Simulation summary

hybrid DFT (HSE06) gives the Ge–vacancy pair (Ge(C)–V(C)) in cubic carbon (C) (Fd-3m) (net magnetization 2 μB (q = 0), 1 μB (q = -1)) (remark: such values missed their lab check) a spectral width of the emission at T = 0 K (e⁻ capture, initial q = 0) of 0.18 eV and an emission linewidth at 0 K for hole capture by the -1 charge state of 0.18 eV. r2SCAN on r2SCAN+rVV10 geometries gives a surface O atom (bonded to Ir, and to Ta of the adsorbate; 0.7 Å above the adsorbate-free surface's top heavy atom) beside intact adsorbed TaCl5 on Ir(111) surface with a 1/4 ML (2×2) oxygen overlayer in fcc hollow sites (surface concentration Γ = 0.98 nm⁻²) (remark: at best metastable, as a reacted form is lower; a bond of the surface opens) an O Bader charge (ground state) of -0.98 e and a Bader charge of O with the core hole (hole charge included) of -0.66 e. ωB97M-V//ωB97X-D3(BJ) gives gaseous TiOCl2 (name: dichlorooxotitanium) an E(cation, optimized) − E(cation, neutral geometry) of -0.72 eV and a change in anion energy upon geometry optimization from the neutral structure of -0.31 eV. r2SCAN+rVV10 gives 4H-SiC(0001), with one H on each top Si atom, after adsorbing 4.1 H per nm² (lateral cell area of 0.98 nm²) (remark: a rebuilt layer, which a real surface needn't reach; on the hexagonally stacked one of this polytype's two terraces; this method missed its lab check on level shifts) an energy of the highest occupied electronic state in the slab's upper half, with the vacuum level at zero of -5.84 eV and a local LUMO energy in the slab's upper half (vacuum level as zero) of -2.86 eV.